At the PET-OMat-S (machine-learned potential) level, ordered Hf0.5Ti0.5N (No. 141) shows an elastic tensor component C44 of 110.6 GPa, a Voigt-Reuss-Hill Poisson ratio ν_VRH of 0.278, a polycrystalline longitudinal elastic wave velocity v_l of 6.666 km/s, a polycrystalline transverse sound velocity of 3.698 km/s and a Θ_D (elastic) of 555.4 K. According to MACE-MPA-0+D3(BJ) (machine-learned potential), YBiO2I2 (No. 99) has an elastic tensor component C44 of 14.11 GPa and a Voigt-Reuss-Hill Poisson ratio ν_VRH of 0.231. According to PET-OMAD-S (machine-learned potential), ordered Hf0.25Zr0.125Ti0.625N (No. 160) has an elastic tensor component C44 of 188.2 GPa and a Voigt-Reuss-Hill Poisson ratio ν_VRH of 0.254. According to Stillinger-Weber (force field), ordered Cd0.25Hg0.5Zn0.25S (No. 156) has an elastic tensor component C44 of 25.72 GPa, a Voigt-Reuss-Hill Poisson ratio ν_VRH of 0.322, a polycrystalline longitudinal elastic wave velocity v_l of 4.314 km/s, a polycrystalline transverse sound velocity of 2.211 km/s and a Θ_D (elastic) of 257.1 K.